Calculated properties

Task: estimate the CCSD(T) with measured sublimation enthalpies result for the reaction Ni(Me-amd)2(g) + 2 HCHO(g) → Ni(s) + 2 C2H2(g) + 4 HCN(g) + 2 CO(g) + 7 H2(g) (Me-amd: N,N'-dimethylacetamidinate).
Answer: reaction enthalpy at 298 K 8.94 eV

Task: estimate the ωB97M-V with measured sublimation enthalpies and rev-vdW-DF2's formation energy of the solid result for the reaction Ni(acac)2(g) + 5 Al(CH3)3(g) + 2 H2(g) → NiAl3(s) + 2 AlH2(acac)(g) + 15 CH3(g) (acac: acetylacetonate) (remark: this method missed its lab check).
Answer: reaction enthalpy at 298 K 21.61 eV

Q: What does CCSD(T) with measured sublimation enthalpies give for the reaction of WBr5(g) with 5/4 SiH4(g) to give W(s), 5/4 SiBr4(g) and 5/2 H2(g)?
A: The reaction enthalpy at 298 K is -3.49 eV.

Task: estimate the ωB97M(2) with measured sublimation enthalpies result for the reaction Ru(cymene)(chd)(g) + 23/2 O3(g) → Ru(s) + 16 CO2(g) + 17/2 H2(g) + 5/2 H2O(g) (chd: 1,3-cyclohexadiene, cymene: p-cymene) (remark: the same calculation in ωB97M-V missed its lab check).
Answer: reaction enthalpy at 298 K -92.34 eV

Q: What does ωB97M(2) with measured sublimation enthalpies and rev-vdW-DF2's formation energy of the solid give for the reaction Ti(N(CH3)2)4(g) + 1/2 Si2H6(g) → TiSi(s) + 4 CH3NCH2(g) + 7/2 H2(g) (remark: the same calculation in ωB97M-V missed its lab check)?
A: The reaction enthalpy at 298 K is 3.94 eV.

Q: What does ωB97M(2) with measured sublimation enthalpies and rev-vdW-DF2's formation energy of the solid give for the reaction MoO2Br2(g) + 3 SiCl4(g) + 8 H2(g) → MoSi2(s) + SiBr2(g) + 12 HCl(g) + 2 H2O(g) (remark: the same calculation in ωB97M-V missed its lab check)?
A: The reaction enthalpy at 298 K is 7.56 eV.

Task: estimate the CCSD(T) with measured sublimation enthalpies and rev-vdW-DF2's formation energy of the solid result for the reaction 9 Cu(P(CH3)3)(acac)(g) + 13 Al(C2H5)3(g) → Cu9Al4(s) + 9 Al(C2H5)2(acac)(g) + 9 P(CH3)3(g) + 21 C2H4(g) + 21/2 H2(g) (acac: acetylacetonate).
Answer: reaction enthalpy at 298 K -6.08 eV

Q: What does CCSD(T) with measured sublimation enthalpies give for the reaction Ir(hfac)(CO)2(g) + 7/4 O2(g) → Ir(s) + CF3CHO(g) + 3/2 CF2O(g) + 3/2 CO2(g) + 2 CO(g) (hfac: hexafluoroacetylacetonate)?
A: The reaction enthalpy at 298 K is -6.15 eV.

Q: What does ωB97M-V with measured sublimation enthalpies and rev-vdW-DF2's formation energy of the solid give for the reaction 6 [AlH(CH3)2]2(g) + 1/2 [ScCl3]2(g) → Al3Sc(s) + 6 Al(CH3)3(g) + 3 Al(CH3)2Cl(g) + 6 H2(g) (remark: this method missed its lab check)?
A: The reaction enthalpy at 298 K is 3.28 eV.

Q: What does ωB97M(2) with measured sublimation enthalpies give for the reaction Cu(hfac)2(g) + 8 HCHO(g) → Cu(s) + 3 C2H2(g) + 12 CO(g) + 12 HF(g) (hfac: hexafluoroacetylacetonate) (remark: the same calculation in ωB97M-V missed its lab check)?
A: The reaction enthalpy at 298 K is 1.41 eV.

Task: estimate the CCSD(T) with measured sublimation enthalpies result for the reaction Pt(CH3)3Cp(g) + 23/2 O2(g) → Pt(s) + 8 CO2(g) + 7 H2O(g).
Answer: reaction enthalpy at 298 K -52.34 eV

Q: What does ωB97M-V with measured sublimation enthalpies give for the reaction Co(EtCp)2(g) + 28/3 O3(g) → Co(s) + 14 CO2(g) + 9 H2(g) (remark: this method missed its lab check)?
A: The reaction enthalpy at 298 K is -75.42 eV.

Task: estimate the ωB97M(2) with measured sublimation enthalpies and rev-vdW-DF2's formation energy of the solid result for the reaction Cu(hfac)2(g) + [AlCl3]2(g) + 21/2 H2(g) → CuAl(s) + Al(hfac)Cl2(g) + CH3CCH(g) + C2H4(g) + 4 HCl(g) + 2 H2O(g) + 6 HF(g) (hfac: hexafluoroacetylacetonate) (remark: the same calculation in ωB97M-V missed its lab check).
Answer: reaction enthalpy at 298 K -0.65 eV

Task: estimate the ωB97M(2) with measured sublimation enthalpies result for the reaction MoO2(acac)2(g) + 6 SiH4(g) → Mo(s) + 10/3 CH3CCH(g) + 6 SiO(g) + 37/3 H2(g) (acac: acetylacetonate) (remark: the same calculation in ωB97M-V missed its lab check).
Answer: reaction enthalpy at 298 K 11.94 eV

Task: estimate the ωB97M(2) with measured sublimation enthalpies and rev-vdW-DF2's formation energy of the solid result for the reaction Sc(Me-amd)3(g) + SiH3N(CH3)2(g) → ScSi(s) + CH3NCH2(g) + 3 C2H4(g) + 6 HCN(g) + 13/2 H2(g) (Me-amd: N,N'-dimethylacetamidinate) (remark: the same calculation in ωB97M-V missed its lab check).
Answer: reaction enthalpy at 298 K 13.30 eV

Q: What does ωB97M(2) with measured sublimation enthalpies and rev-vdW-DF2's formation energy of the solid give for the reaction 2 Ni(iPr-dad)2(g) + 3 Al(CH3CH(CH2)CH3)3(g) → Ni2Al3(s) + 9 CH3C(CH2)CH3(g) + 8 CH3CCH(g) + 8 HCN(g) + 33/2 H2(g) (iPr-dad: 1,4-diisopropyl-1,4-diazabutadiene) (remark: the same calculation in ωB97M-V missed its lab check)?
A: The reaction enthalpy at 298 K is 30.21 eV.

Q: What does CCSD(T) with measured sublimation enthalpies and rev-vdW-DF2's formation energy of the solid give for the reaction Al(CH3)3(g) + RuO4(g) → RuAl(s) + 3 CO(g) + 9/2 H2(g) + 1/2 O2(g)?
A: The reaction enthalpy at 298 K is -2.06 eV.

Task: estimate the ωB97M(2) with measured sublimation enthalpies and rev-vdW-DF2's formation energy of the solid result for the reaction CoCp(CO)2(g) + 2 SiH2Cl2(g) → CoSi2(s) + 5/2 C2H2(g) + 2 CO(g) + 4 HCl(g) (remark: the same calculation in ωB97M-V missed its lab check).
Answer: reaction enthalpy at 298 K 8.99 eV

Q: What does ωB97M(2) with measured sublimation enthalpies and rev-vdW-DF2's formation energy of the solid give for the reaction Ni(dmap)2(g) + 2 SiH3N(CH3)2(g) → NiSi2(s) + Hdmap(g) + CH3N(CH3)CH2C(CH3)O(g) + 2 HN(CH3)2(g) + 2 H2(g) (Hdmap: 1-dimethylamino-2-propanol, dmap: 1-dimethylamino-2-propoxide) (remark: the same calculation in ωB97M-V missed its lab check)?
A: The reaction enthalpy at 298 K is 0.14 eV.

Task: estimate the ωB97M-V with measured sublimation enthalpies and rev-vdW-DF2's formation energy of the solid result for the reaction 5 Ti(CH3)Cl3(g) + 21/2 SiH3CH3(g) → Ti5Si3(s) + 15/2 SiH2Cl2(g) + 1/2 H2(g) + 31/2 CH4(g) (remark: this method missed its lab check).
Answer: reaction enthalpy at 298 K -10.10 eV

Task: estimate the ωB97M-V with measured sublimation enthalpies result for the reaction Rh(hfac)(CO)2(g) + 5/2 H2(g) → Rh(s) + 2 CF3CHO(g) + 2 CO(g) + CH4(g) (hfac: hexafluoroacetylacetonate) (remark: this method missed its lab check).
Answer: reaction enthalpy at 298 K -0.15 eV